## CoSi₄ in P-3m1
DFT (r2SCAN) results
net magnetic moment μ: 0.00 Bohr magnetons per atom